Calculated properties

Q: What does r2SCANh give for Mg3MoN4 (space group Pmn2_1)?
A: The ε_inf is 4.70, the lowest zone-center optical phonon frequency is 152 cm⁻¹ and the frequency of the highest optical mode at the Γ point (LO–TO splitting included) is 901 cm⁻¹.

Q: What does r2SCANh give for beta-CaSiO3 (space group P-1)?
A: The ε_inf is 2.64, the lowest zone-center optical phonon frequency is 82 cm⁻¹ and the frequency of the highest optical mode at the Γ point (LO–TO splitting included) is 1149 cm⁻¹.

Q: What does HSE06, on the structure from r2SCAN give for MnCN2 (space group R-3m)?
A: The ε_inf is 4.39.

Q: What does r2SCAN give for Li2ErCuBr6 (space group C2)?
A: The ε_inf is 3.58.

Q: What does r2SCANh give for titanite-type CaGe2O5 (space group C2/c)?
A: The ε_inf is 3.39, the lowest zone-center optical phonon frequency is 85 cm⁻¹ and the frequency of the highest optical mode at the Γ point (LO–TO splitting included) is 896 cm⁻¹.

Task: estimate the r2SCANh result for AgBSe2 (space group I-42d).
Answer: ε_inf 7.55, lowest zone-center optical phonon frequency 30 cm⁻¹ and frequency of the highest optical mode at the Γ point (LO–TO splitting included) 611 cm⁻¹

Q: What does HSE06 give for beta-TeO3?
A: The ε_inf is 4.13, the lowest zone-center optical phonon frequency is 237 cm⁻¹ and the frequency of the highest optical mode at the Γ point (LO–TO splitting included) is 918 cm⁻¹.

Q: What does r2SCANh give for BaY2O4 (space group Pnma)?
A: The ε_inf is 3.85, the lowest zone-center optical phonon frequency is 57 cm⁻¹ and the frequency of the highest optical mode at the Γ point (LO–TO splitting included) is 592 cm⁻¹.

Q: What does PBEsol+U, on the structure from r2SCAN+U give for Bi2NiMnO6 (space group C2/c)?
A: The ε_inf is 8.65.

Q: What does PBEsol+U, on the structure from r2SCAN+U give for quadruple perovskite NdCu3Fe4O12?
A: The ε_inf is 14.76.

Task: estimate the r2SCANh result for SrMg3SnN4 (space group Cm).
Answer: ε_inf 5.32, lowest zone-center optical phonon frequency 66 cm⁻¹ and frequency of the highest optical mode at the Γ point (LO–TO splitting included) 749 cm⁻¹

Task: estimate the r2SCAN result for BiTeO4 (space group Cc).
Answer: ε_inf 5.34

Q: What does HSE06, on the structure from r2SCAN give for KO3 (space group I4/mcm)?
A: The ε_inf is 2.24.

Task: estimate the HSE06, on the structure from r2SCAN+U result for normal spinel CoGa2O4.
Answer: ε_inf 3.80

Task: estimate the r2SCAN result for CdZn4O5 (space group Cmc21).
Answer: ε_inf 4.83, lowest zone-center optical phonon frequency 77 cm⁻¹, frequency of the highest optical mode at the Γ point (LO–TO splitting included) 554 cm⁻¹ and average polar-mode frequency ⟨ω⟩ 370 cm⁻¹

Task: estimate the HSE06 result for MgCdTe2 (space group P-4m2).
Answer: ε_inf 5.91, lowest zone-center optical phonon frequency 48 cm⁻¹ and frequency of the highest optical mode at the Γ point (LO–TO splitting included) 279 cm⁻¹

Q: What does r2SCANh give for SmSbO4 (space group P2_1/c)?
A: The ε_inf is 3.90, the lowest zone-center optical phonon frequency is 67 cm⁻¹ and the frequency of the highest optical mode at the Γ point (LO–TO splitting included) is 805 cm⁻¹.

Q: What does r2SCAN give for Al5Sb3Te3 (space group Pmm2)?
A: The ε_inf is 8.43, the lowest zone-center optical phonon frequency is 37 cm⁻¹, the frequency of the highest optical mode at the Γ point (LO–TO splitting included) is 363 cm⁻¹ and the average polar-mode frequency ⟨ω⟩ is 116 cm⁻¹.

Task: estimate the HSE06+D3 result for KGaTe2 (space group I-42d).
Answer: ε_inf 6.10, lowest zone-center optical phonon frequency 36 cm⁻¹ and frequency of the highest optical mode at the Γ point (LO–TO splitting included) 250 cm⁻¹

Task: estimate the r2SCANh result for orthorhombic perovskite BaTiO3.
Answer: ε_inf 4.96, lowest zone-center optical phonon frequency -62 cm⁻¹ and frequency of the highest optical mode at the Γ point (LO–TO splitting included) 736 cm⁻¹
Measurements on BaTiO3 (P4mm) find an electronic permittivity of 5.8 (square of refractive index).

Task: estimate the HSE06, on the structure from r2SCAN+U+rVV10 result for V3MoO6 (space group R3).
Answer: ε_inf 6.60

Task: estimate the r2SCAN result for Sr2Hf3O8 (space group C2/m).
Answer: ε_inf 3.53, lowest zone-center optical phonon frequency 89 cm⁻¹ and frequency of the highest optical mode at the Γ point (LO–TO splitting included) 662 cm⁻¹

Task: estimate the r2SCANh result for Ag4HgGe2S7 (space group Cc).
Answer: ε_inf 6.47, lowest zone-center optical phonon frequency 23 cm⁻¹ and frequency of the highest optical mode at the Γ point (LO–TO splitting included) 434 cm⁻¹

Q: What does r2SCANh give for Li7TaO6 (space group R3)?
A: The ε_inf is 3.14, the lowest zone-center optical phonon frequency is 190 cm⁻¹ and the frequency of the highest optical mode at the Γ point (LO–TO splitting included) is 809 cm⁻¹.